First-principles data

crystal	symmetry	functional	result	measured
orthorhombic ZrPd6In5	Immm	r2SCAN meta-GGA	unscreened Drude plasma frequency ħω_p 3.86 eV; lowest bare plasma energy over all polarisations 2.71 eV; first (lowest) plasmon energy 12.06 eV; quasi-static Q_LSPR (−ε1/ε2) at 633 nm 0.36; absorptance averaged over the solar spectrum in the opaque limit 38 %; luminous transmittance of a 10 nm thick film 28 %	-
tetragonal Co2CrAl	P4/mmm	r2SCAN meta-GGA	Curie temperature 326 K; magnetic transition temperature (MFA) 482 K; Curie-Weiss temperature θCW 435 K; width of the magnon spectrum 574 meV	Co2CrAl (Heusler, Fm-3m): Curie temperature = 334 K
spinel Y2MgS4	-	r²SCAN shifted to the HSE06 gap	E_onset (direct absorption, α = 10/μm) 3.89 eV; absorption coefficient at 589 nm from direct transitions 0.00 per μm; limiting efficiency of a 0.5-micrometre-thick solar cell based on the direct absorption spectrum 1.3 %	-
IrSn2	Fm-3m	r2SCAN meta-GGA	imaginary dielectric function ε2 (interband only) at 0.5 eV 27; imaginary dielectric function ε2 (interband only) at 0.75 eV 29; imaginary dielectric function ε2 (interband only) at 1 eV 25; imaginary dielectric function ε2 (interband only) at 1.25 eV 16; imaginary dielectric function ε2 (interband only) at 1.5 eV 14; imaginary dielectric function ε2 (interband only) at 2 eV 11	-
orthorhombic Cs3PtO2	Pnnm	r²SCAN+rVV10	dNN(Pt–O) 1.94 Å; dNN(Cs–O) 2.84 Å	-
hexagonal Ta5Al3B	P63/mcm	r2SCAN meta-GGA	CIELAB lightness 80; CIE 1976 a* coordinate -4; CIE b* 5; C* 6	-
UAsTe	P4/nmm	r²SCAN+rVV10	average interband ε₂ between 800 and 2500 nm 19	-
rhombohedral Sc3Ru4Sb	R-3m	r2SCAN meta-GGA	calculated SOC-corrected band gap 0.00 eV	-
V2O3F	Cmcm	r²SCAN+U	conduction-band effective mass 12.00 m_0	-
AlV2O4	I41/amd	r2SCAN meta-GGA	critical temperature for antiferromagnetic order 625 K; magnetic transition temperature (MFA) 989 K; Curie-Weiss temperature θCW -618 K; width of the magnon spectrum 279 meV; largest spin-wave velocity 60 km/s; lowest magnon propagation speed 43 km/s	-
monoclinic K3Ce2ZrSe6	C2/m	r²SCAN+rVV10	b-axis hole effective mass 2.3 m_0; hole effective mass at 9° from [101] 9.8 m_0; hole effective mass at 13° from [10−1] 29 m_0	-
RbAu(SeO4)2	C2/m	r2SCAN meta-GGA	energy offset between the first and second valence bands 0.41 eV	-
monoclinic Ca2Fe2CP2	C2/m	r2SCAN meta-GGA	calcium electric field gradient (Vzz) 1.27 ×10²¹ V/m²; EFG asymmetry (Ca) 0.92; modulus of the calcium nuclear quadrupole coupling e²Qq/h 1.25 MHz; highest ν_NQR(Ca) 0.244 MHz; iron electric field gradient (Vzz) -1.73 ×10²¹ V/m²; EFG asymmetry (Fe) 0.70	-
hexagonal Y3Mg3CuGaAl	P-6	r2SCAN meta-GGA	Y 4d electron count per atom (filled states) 2.3; barycentre of the filled part of the Y 4d band referenced to the Fermi energy -1.41 eV; Cu 3d electron count per atom (filled states) 9.8; barycentre of the filled part of the Cu 3d band referenced to the Fermi energy -2.99 eV; Ga 4s electron count per atom (filled states) 1.3; barycentre of the filled part of the Ga 4s band referenced to the Fermi energy -6.12 eV	-
LaRh2P	Cmmm	r2SCAN meta-GGA	cell volume per atom 18 Å^3/atom	-
trigonal Sr2Cu3	P-3m1	r²SCAN+rVV10	Cu 3d electron count per atom (filled states) 9.8; barycentre of the filled part of the Cu 3d band referenced to the Fermi energy -3.03 eV	-
monoclinic La2Pd6Cu	C2/m	r2SCAN meta-GGA	single-crystal elastic constant C44 19.5 GPa; single-crystal elastic constant C55 33.3 GPa; single-crystal elastic constant C66 38.8 GPa; single-crystal elastic constant C15 -3.0 GPa; single-crystal elastic constant C25 -1.4 GPa; single-crystal elastic constant C35 0.2 GPa	-
cubic Al5S8	F-43m	r2SCAN meta-GGA	saturation magnetisation μ_0M_s 0.048 T; spin polarization P at the Fermi energy -77 %	-
monoclinic C10H18O4S2	P21/c	r²SCAN+rVV10	⟨q_Bader⟩(C) -0.09 e; ⟨q_Bader⟩(H) 0.04 e; ⟨q_Bader⟩(O) -1.36 e; ⟨q_Bader⟩(S) 2.79 e	-
hexagonal Ba2TeS	P63/mmc	r²SCAN+rVV10	dNN(Ba–S) 3.24 Å; dNN(Ba–Te) 3.48 Å	-
CeCu2P2	P-3m1	r2SCAN meta-GGA	dNN(Cu–P) 2.36 Å; dNN(Ce–P) 2.84 Å	-
tetragonal CaSiP2	P41212	r2SCAN meta-GGA	r2SCAN band gap without spin-orbit coupling 1.28 eV	-
monoclinic Pb2PaVO6	P21/c	r2SCAN meta-GGA	dNN(V–O) 2.00 Å; dNN(Pa–O) 2.16 Å; dNN(Pb–O) 2.45 Å	-
Cs2Ni(SO4)2·6H2O	P21/c	r²SCAN+U	electron effective mass for density of states calculations 15 m_0; effective density of states at the conduction band edge at room temperature 1.5e+21 cm^-3; gap to the next-higher conduction band in the same spin channel 0.00 eV; energy separation to the opposite-spin conduction band minimum 0.63 eV; effective mass (holes) 8.9 m_0; mh* (DOS) 6.5 m_0	-